monoclinic HfZrAs2P2 (space group Pm) (+2.4% uniaxial strain along [100]) was studied in PBE, where its largest As–ligand distance in the first coordination shell equals 2.994 angstrom and its average lateral strain equals -0.584 %.
MnP-type CoAs (+3% biaxial strain in the (001) plane) was studied in PBE, where its largest As–ligand distance in the first coordination shell equals 2.501 angstrom and its lattice strain perpendicular to the (001) planes equals -3.129 %.
Within PBEsol, orthorhombic Mn2PAs (space group Pmn21) (+1.5% biaxial strain in the (001) plane) is found to have a largest As–ligand distance in the first coordination shell of 2.797 angstrom and a lattice strain perpendicular to the (001) planes of -1.117 %.
KAsO2 (space group Pbcm) (+1% biaxial strain in the (100) plane) was studied in PBEsol, where its largest As–ligand distance in the first coordination shell equals 1.868 angstrom and its lattice strain perpendicular to the (100) planes equals -0.400 %.
Within PBE, monoclinic Os3NiSb3As5 (space group Pm) (-1% biaxial strain in the (001) plane) is found to have a largest As–ligand distance in the first coordination shell of 2.668 angstrom and a lattice strain perpendicular to the (001) planes of 0.476 %.
MnFeAs2O6 (space group Cm) (+1% biaxial strain in the (001) plane) was studied in PBE, where its largest As–ligand distance in the first coordination shell equals 1.873 angstrom and its lattice strain perpendicular to the (001) planes equals -1.863 %.
monoclinic Ga2AlAs3 (space group Cm) (-1.5% uniaxial strain along [100]) was studied in PBE, where its largest As–ligand distance in the first coordination shell equals 2.500 angstrom and its average lateral strain equals 0.357 %.
Within PBEsol, orthorhombic TlInAsBr (space group Fmmm) is found to have a largest As–ligand distance in the first coordination shell of 2.648 angstrom.
orthorhombic Al3P2As (space group Imm2) was studied in PBEsol, where its largest As–ligand distance in the first coordination shell equals 2.454 angstrom.
monoclinic Ga3Al4P2As5 (space group Cm) (-1% biaxial strain in the (010) plane) was studied in PBEsol, where its largest As–ligand distance in the first coordination shell equals 2.444 angstrom and its lattice strain perpendicular to the (010) planes equals 0.630 %.
orthorhombic As (+1.5% uniaxial strain along [001]) was studied in PBE+D3(BJ), where its largest As–ligand distance in the first coordination shell equals 2.509 angstrom and its average lateral strain equals -0.299 %.
Within PBEsol, orthorhombic La2GaAl2As (space group Imm2) is found to have a largest As–ligand distance in the first coordination shell of 2.519 angstrom.
monoclinic NiAs2 (space group C2/c) (+3% uniaxial strain along [001]) was studied in PBEsol, where its largest As–ligand distance in the first coordination shell equals 2.496 angstrom and its average lateral strain equals -0.826 %.
triclinic Bi3AsO7 (space group P-1) (-0.5% biaxial strain in the (001) plane) was studied in PBE, where its largest As–ligand distance in the first coordination shell equals 2.000 angstrom and its lattice strain perpendicular to the (001) planes equals 0.322 %.
orthorhombic InAlAsP (space group Pmm2) (-1% biaxial strain in the (001) plane) was studied in PBEsol, where its largest As–ligand distance in the first coordination shell equals 2.590 angstrom and its lattice strain perpendicular to the (001) planes equals 1.093 %.
Pb2AsTaO6 (space group Amm2) (-1% uniaxial strain along [001]) was studied in PBEsol, where its largest As–ligand distance in the first coordination shell equals 1.795 angstrom and its average lateral strain equals 0.139 %.
PtCuAsS2 (space group Cmc21) (-2.4% uniaxial strain along [010]) was studied in r²SCAN, where its largest As–ligand distance in the first coordination shell equals 2.460 angstrom and its average lateral strain equals 0.752 %.
Within PBE, AsTaTe4 (space group Cmmm) is found to have a largest As–ligand distance in the first coordination shell of 2.953 angstrom.
Within r²SCAN, RuAs (space group Pnma) (-1% uniaxial strain along [001]) is found to have a largest As–ligand distance in the first coordination shell of 2.565 angstrom and an average lateral strain of 0.422 %.
Within PBE, mawbyite (H2PbFe2As2O10) (-2% biaxial strain in the (100) plane) is found to have a largest As–ligand distance in the first coordination shell of 1.769 angstrom and a lattice strain perpendicular to the (100) planes of 1.514 %.
Within PBEsol, monoclinic Mn3WP2As2 (space group Pm) (+2.4% biaxial strain in the (001) plane) is found to have a largest As–ligand distance in the first coordination shell of 2.823 angstrom and a lattice strain perpendicular to the (001) planes of -1.934 %.
Within PBEsol, monoclinic In5AlP4As2 (space group Cm) (+1% biaxial strain in the (001) plane) is found to have a largest As–ligand distance in the first coordination shell of 2.623 angstrom and a lattice strain perpendicular to the (001) planes of -0.599 %.
LiGaAsCl (space group I212121) (at 1.5 GPa) was studied in PBE, where its largest As–ligand distance in the first coordination shell equals 2.598 angstrom and its volume change equals -5.089 %.
Within PBEsol, orthorhombic Mg3PAs (space group Pmm2) (+3% biaxial strain in the (010) plane) is found to have a largest As–ligand distance in the first coordination shell of 2.720 angstrom and a lattice strain perpendicular to the (010) planes of -1.539 %.
monoclinic AsB3O6 (space group C2) (+2% uniaxial strain along [001]) was studied in r²SCAN, where its largest As–ligand distance in the first coordination shell equals 1.768 angstrom and its average lateral strain equals -0.037 %.
AgHgAsS3 (space group Cc) (-1% biaxial strain in the (001) plane) was studied in PBE, where its largest As–ligand distance in the first coordination shell equals 2.324 angstrom and its lattice strain perpendicular to the (001) planes equals 0.920 %.
triclinic In2Ga3AsN4 (space group P1) (+2.4% uniaxial strain along [001]) was studied in PBEsol, where its largest As–ligand distance in the first coordination shell equals 2.521 angstrom and its average lateral strain equals -0.638 %.
Within PBE+D3(BJ), orthorhombic VAsCl (space group Amm2) (-3% biaxial strain in the (100) plane) is found to have a largest As–ligand distance in the first coordination shell of 2.579 angstrom and a lattice strain perpendicular to the (100) planes of 1.567 %.
Within PBEsol, monoclinic Ga4Al4As7Sb (space group Pm) (-3% uniaxial strain along [001]) is found to have a largest As–ligand distance in the first coordination shell of 2.476 angstrom and an average lateral strain of 0.668 %.
Within PBEsol, orthorhombic Ga2PAs (space group Cmm2) is found to have a largest As–ligand distance in the first coordination shell of 2.446 angstrom.
Within PBEsol, InGaAsSb (space group Pmm2) (-3% biaxial strain in the (001) plane) is found to have a largest As–ligand distance in the first coordination shell of 2.622 angstrom and a lattice strain perpendicular to the (001) planes of 2.957 %.
Within r²SCAN, monoclinic In4Al2N4AsP (space group Cm) (+2% uniaxial strain along [010]) is found to have a largest As–ligand distance in the first coordination shell of 2.576 angstrom and an average lateral strain of -0.597 %.